First-principles data

Crystal & Case & Method & Remark & Result \\
\hline
Al2O3/Al0.25Ga0.75N(0001) interface with a nearby nitrogen vacancy & depth 1.5 Å in the Al0.25Ga0.75N, Ga-polar (0001) face against Al2O3, interface 1 & HISS & one site in one model; one charge is only metastable; the same calculation in HSE06 missed its lab check & (-1/-2) charge transition level above the VBM of Al0.25Ga0.75N 4.89 eV; (-2/-3) charge transition level above the VBM of Al0.25Ga0.75N 4.89 eV \\
an N vacancy near the interface of SiO2 on the polar faces of Al0.25Ga0.75N & 5.9 Å into the Al0.25Ga0.75N from interface 2, the N face, (000-1), of Al0.25Ga0.75N against SiO2, at a site bonded to 2 Al + 2 Ga & DFT-r2SCAN & one site in one model; not converged with the cell's size; an unsure charge correction; the same calculation in HSE06 missed its lab check & (+3/+1) charge transition level above the VBM of Al0.25Ga0.75N 0.53 eV \\
N dangling bond (two Si back-bonds) carrying added F in the interface region of Si3N4 on polar Al0.25Ga0.75N & interface 2, Al0.25Ga0.75N (000-1) (N face)/amorphous Si3N4, d = 1.8 Å into the Si3N4 & DFT-r2SCAN & one site in one model; one charge is only metastable; a lower structure may be missing; the passivant doesn't stay bonded at the defect; the defect moves or rebonds away from this site; a nearby site is lower; a lower state of another sort isn't counted; the same calculation in HSE06 missed its lab check & (-1/-2) charge transition level above the VBM of Al0.25Ga0.75N -1.24 eV \\